Computed values

| crystal | symmetry | theory | computed VBM–CBM gap [eV] |
|---|---|---|---|
| Sr3PbS4 | I4/mmm | DFT-HSE06 | 2.35 |
| Be4WO7 | F-43m | DFT-r2SCAN | 3.01 |
| Li6CaCd2O6 | R-3 | DFT-HSE06 | 4.22 |
| Mg3Ga4Se6S3 | P-3m1 | DFT-HSE06 | 1.46 |
| Ni4Be3Ge | P4/mmm | DFT-PBEsol | 0.00 |
| La2Ir3Ge4 | Cmcm | DFT-r2SCAN | 0.00 |
| Th2GeTe | R-3m | DFT-r2SCAN | 0.00 |
| Ge5H2I2 | P-3m1 | r²SCAN+D4 | 0.80 |